Calculated properties

[B3LYP-D4/C-PCM with 12 explicit outer waters] [Mn(C₆H₅O₇)(H₂O)₄]⁻(aq), octahedral, sextet, ligand bound by 2 carboxyl O, protonated at alcohol O; ligand, in any protonation state: citrate: average Mn–O bond distance for coordinated carboxy groups = 2.228 Å, average Mn–Ow bond distance = 2.224 Å, number of H-bonds donated by the solute to the outer waters = 6, no. of H-bonds accepted from outer H₂O = 10
[B3LYP-D4/C-PCM with 12 explicit outer waters] [Mn(C₄H₄O₆)(H₂O)₃] (solvent: water), octahedral, sextet, ligand bound by 1 alcohol OH and 2 carboxyl O, protonated at alcohol O and coordinated alcohol O; ligand, in any protonation state: L-tartrate: average Mn–O bond distance for coordinated carboxy groups = 2.175 Å, mean bond length from Mn to the ligand's alcohol OH = 2.271 Å, average Mn–Ow bond distance = 2.230 Å, number of H-bonds donated by the solute to the outer waters = 7, no. of H-bonds accepted from outer H₂O = 8